Within HSE06, Ge2HfPd2Zr (space group Cm, #8) (remark: doubtful: it includes the strain energy of another functional's geometry) is found to have an enthalpy of mixing ΔH_mix from the P63mc end members ZrPdGe and HfPdGe of -1.362 meV per atom.